Crystal & Symmetry & System & Theory & Shortest carbon-copper distance [Å] \\
\hline
Cu & Fm$\bar{3}$m, No. 225 & substitutional-interstitial Mn-C pair (Mn on the Cu site), cell with 108 lattice sites, defect–defect distance 4.05 Å, 1 bridging host atom, C 6-fold coordinated to Cu & r2SCAN & 1.90 \\